Relaxed structures from a DFT study of the aqueous cleavage of the Si-O bond of Si(OSiH3)2(OH)-OH (a cluster model of SiO2) by two HF; 3 further explicit waters, its parts already together

They can include metastable forms and fragments. Learned potentials proposed many of the starting structures.

The reactants' complex (2 F, 16 H, 7 O and 3 Si atoms, singlet), relaxed in B3LYP-D4 in a continuum of water:
28
pbc="F F F"
O 0.222 -1.576 -1.188
Si -0.361 -0.062 -1.152
O -1.239 0.125 -2.504
Si -1.53 1.021 -3.855
O 0.824 1.041 -1.122
Si 1.542 2.464 -0.729
O -1.276 0.211 0.183
F 1.347 -2.339 1.045
F -2.649 -1.849 1.147
O -0.885 -3.172 2.076
O -0.004 0.987 2.467
O 2.112 -0.376 2.148
H 0.681 -1.908 -0.373
H -0.672 2.231 -3.85
H -2.957 1.417 -3.866
H -1.23 0.199 -5.051
H 0.566 3.363 -0.067
H 2.67 2.191 0.194
H 2.051 3.098 -1.966
H 2.741 0.1 1.578
H -0.53 0.801 1.649
H -0.841 -3.069 3.04
H -1.864 -0.515 0.503
H -1.887 -2.423 1.566
H 1.285 0.235 2.283
H 0.11 1.95 2.498
H -0.005 -2.861 1.721
H 1.78 -1.284 1.626

The products' complex (2 F, 16 H, 7 O and 3 Si atoms, singlet), relaxed in B3LYP-D4 in a continuum of water:
28
pbc="F F F"
O 1.132 -0.533 -1.44
Si -0.482 -0.602 -1.422
O -1.105 0.895 -1.432
Si -1.149 2.326 -2.283
O -1.073 -1.42 -0.186
Si -1.446 -2.494 1.003
O 1.981 1.899 -0.348
F -0.974 -1.317 -2.778
F 1.358 -1.037 2.403
O 2.454 -2.065 0.187
O -1.852 1.467 1.356
O 0.77 1.211 1.959
H -1.839 1.198 0.419
H -2.405 2.368 -3.066
H 0.021 2.395 -3.187
H -1.12 3.427 -1.298
H -2.645 -3.254 0.579
H -0.314 -3.424 1.212
H -1.743 -1.744 2.242
H 2.944 1.991 -0.277
H -0.204 1.296 1.774
H 2.216 -3.002 0.112
H 1.66 -1.173 -0.857
H 2.076 -1.768 1.05
H 1.834 1.064 -0.842
H -2.41 0.809 1.799
H 1.237 1.505 1.128
H 1.077 -0.017 2.194

The reactants' complex (2 F, 16 H, 7 O and 3 Si atoms, singlet), relaxed in B3LYP-D4 in a continuum of water:
28
pbc="F F F"
O 0.469 -1.342 0.241
Si -0.96 -1.165 1.019
O -2.118 -1.09 -0.107
Si -2.938 -0.307 -1.302
O -0.946 0.114 2.001
Si -0.89 1.712 2.383
O -1.256 -2.434 2.012
F -0.5 1.66 -0.751
F 2.541 0.188 -2.912
O 1.94 1.684 -0.7
O 0.84 -1.441 -2.419
O 2.599 -0.099 1.314
H 1.284 -0.963 0.663
H -3.364 1.036 -0.85
H -2.095 -0.204 -2.516
H -4.136 -1.124 -1.612
H 0.422 2.287 2.01
H -1.06 1.811 3.853
H -1.989 2.447 1.718
H -1.267 -3.325 1.633
H 2.238 1.113 0.046
H 2.249 1.223 -1.51
H 3.471 -0.526 1.287
H 1.81 -0.511 -2.721
H 0.005 -1.189 -2.847
H 0.663 -1.409 -1.44
H 0.505 1.658 -0.726
H 2.483 0.196 2.232

An intermediate (2 F, 16 H, 7 O and 3 Si atoms, singlet), relaxed in B3LYP-D4 in a continuum of water:
28
pbc="F F F"
O -1.071 1.202 0.17
Si -0.039 0.285 1.138
O 1.453 0.891 1.566
Si 2.063 1.827 2.773
O 0.669 -0.425 -0.319
Si 2.192 -0.127 -0.897
O -0.523 -1.24 1.662
F -0.757 0.995 2.555
F -1.869 -0.329 -3.381
O -2.177 -2.806 0.154
O -0.958 1.616 -2.405
O -0.733 -1.958 -1.757
H -1.675 1.779 0.659
H 1.42 3.164 2.798
H 1.897 1.179 4.097
H 3.51 1.995 2.497
H 2.443 1.317 -1.114
H 2.251 -0.813 -2.214
H 3.251 -0.698 -0.033
H -0.146 -1.316 -1.18
H -1.479 2.411 -2.603
H -2.062 -3.747 0.36
H -0.953 -1.208 2.53
H -1.475 0.594 -2.954
H -1.235 -1.386 -2.414
H -0.994 1.488 -1.405
H -1.609 -2.316 0.803
H -1.394 -2.376 -1.087

An intermediate (2 F, 16 H, 7 O and 3 Si atoms, singlet), relaxed in B3LYP-D4 in a continuum of water:
28
pbc="F F F"
O 0.914 0.599 -0.775
Si -0.343 0.867 0.302
O -0.034 0.838 1.924
Si 0.352 1.962 3.066
O -1.889 0.958 -0.273
Si -2.893 2.172 -0.757
O -0.583 -0.97 0.402
F -0.12 2.569 0.206
F 1.164 -2.951 -2.714
O 2.404 -1.567 -1.157
O 1.423 -2.404 1.308
O -1.325 -2.206 -1.784
H 1.337 1.41 -1.097
H 1.632 2.638 2.743
H 0.497 1.237 4.351
H -0.722 2.977 3.199
H -3.148 3.126 0.349
H -2.327 2.903 -1.918
H -4.171 1.539 -1.159
H -0.878 -1.436 -0.444
H 0.163 -1.511 0.809
H 1.717 -2.376 -2.087
H 1.89 -0.716 -1.042
H 3.297 -1.322 -1.449
H 2.018 -2.218 0.549
H 1.867 -2.025 2.083
H -0.498 -2.499 -2.224
H -1.744 -1.595 -2.411
